{"formula": "M'-TaLuO4", "sg": "P2/c", "xc": "r2SCAN", "K0 [GPa]": 135}
{"formula": "NaCl-type HfC(100) slab", "xc": "RPBE", "RPBE molecular adsorption energy of H2O [eV]": -0.37}
{"formula": "W7Sn8AgO32", "sg": "P1", "xc": "r2SCAN", "remark": "the magnetic order is undecided", "largest atom-resolved magnetic moment [μB]": 0.12, "magnetization [T]": 0.02}
{"formula": "Zr2Hf3Ge3(100) slab", "sg": "Cmcm", "xc": "r2SCAN", "surface energy per unit area [J/m²]": 2.10}